First-principles data

Q: What does AM05 give for Fe3GaAl2 (P4/mmm) (remark: doubtful: the cell isn't fully relaxed)?
A: The ΔEf is -0.30 eV per atom.

Task: estimate the PET-OMAD-S (machine-learned potential) result for SrZrPd2 (P4/mmm) (-0.5% biaxial strain in the (001) plane) (remark: without LO-TO splitting).
Answer: maximum zone-center phonon frequency (no LO-TO splitting) 176 cm^-1

Q: What does r²SCAN+SOC give for Cs3RbH4Po4 (Imm2)?
A: The calculated bandgap energy is 0.00 eV.

Task: estimate the PBEsol on HSE06 bands with spin–orbit coupling result for MoSTe (R3m, #160) (remark: doubtful).
Answer: hole mobility along the c axis at room temperature 53.10 cm²/(V s) and mobility of holes along the normal to the strained plane at room temperature 53.10 cm²/(V s)

Q: What does hybrid DFT (HSE06) give for Ga3AlP2Sb2 (R3m, #160)?
A: The calculated minimum vertical band gap is 0.286 eV.

Q: What does DFT (r2SCAN) give for RuGe2 (C2/m, #12) (at a pressure of 15 GPa)?
A: The largest Ru–ligand distance in the first coordination shell is 2.989 angstrom and the relative volume change is -7.648 %.

Task: estimate the DFT (PBEsol) result for VW7 (P4/mmm, #123).
Answer: C33 533.4 GPa, C44 138.5 GPa, Poisson's ratio (Hill) 0.295, polycrystalline longitudinal sound velocity 5.288 km s⁻¹, transverse wave speed cT in a polycrystalline solid 2.853 km s⁻¹ and elastic Debye temperature θD 381.6 K

Task: estimate the HISS result for HfPd6Zn (P4/mmm) (+1.5% biaxial strain in the (001) plane).
Answer: atomic volume 15.4 Å^3/atom

Task: estimate the DFT (r2SCAN) result for AlIn3P3Sb (Pm, #6) (under uniaxial strain of +2.4% in the [100] direction).
Answer: strain energy Es 2.925 meV/atom and uniaxial stress (tension positive) 1.521 GPa

Q: What does rSCAN give for PtCuAgZn (P4mm, #99)?
A: The DOS near EF (about ±0.2 eV) is 0.265 states/eV per atom and the mean Fermi speed is 9.462 10⁵ m/s.

Q: What does DFT (LDA) give for BaMgAu2Zn2 (P-3m1, #164) (remark: doubtful: it includes the strain energy of another functional's geometry)?
A: The ΔEf is -0.52 eV per atom.

Task: estimate the SevenNet-0 (machine-learned potential) result for CoNiGeSi (Pmc2_1, #26).
Answer: ΔEf -0.41 eV per atom